Calculated properties

* Cu5 Ge1 in C2/m: SevenNet-0 (machine-learned potential) (remark: without LO-TO splitting) maximum zone-center phonon frequency (no LO-TO splitting) 209 1/cm
* Co3IrSb4P4 in P1: PET-OMat-S+D3(BJ) (machine-learned potential) bulk modulus B 144 GPa
* As1 Sb2 Te2 in C2/m: r2SCAN+rVV10 electronic density of states near the Fermi level (within about 0.4 eV) 0.200 states/eV per atom
* Ag2 Nb3 Se6 Te1 in Amm2: MACE-MPA-0 (machine-learned potential) formation energy per atom -0.65 eV atom⁻¹
* K5AuO2Te in P4/mmm: PBEsol static dielectric constant κ 7.6
* Ni2 Te1 Y2(11-20) slab in P-6m2, film thickness 6.0 Å: LDA WF 3.97 eV
* Co1 Fe1 Ni5 Pt1 in P4/mmm: r2SCAN electronic density of states near the Fermi level (within about 0.4 eV) 0.856 states/eV per atom, electron spin polarization in an energy window around EF -66.25 %, maximum site-projected spin moment 3.086 μB
* ordered Hf0.5Zr0.5O2(110) slab in I41/amd, film thickness 7.1 Å: HSE06 calculated energy gap 4.75 eV